First-principles data

NbMo2ReS8, sheet, +3% biaxial strain in its plane by PBE → orientationally averaged effective hole mass (harmonic average) 3.490 mₑ, energy relative to the unstrained structure 25.44 meV per atom, average in-plane stress (tensile positive) 4.317 N/m
NaLiAl2O4 (space group Pc), +2% (100) biaxial strain by PBE (remark: doubtful) → orientationally averaged effective hole mass (harmonic average) 2.745 mₑ
In3PAs2 (space group I-4m2) by r2SCAN → orientationally averaged effective hole mass (harmonic average) 0.077 mₑ
AgSbBr4 (space group P3m1) by LDA → orientationally averaged effective hole mass (harmonic average) 1.153 mₑ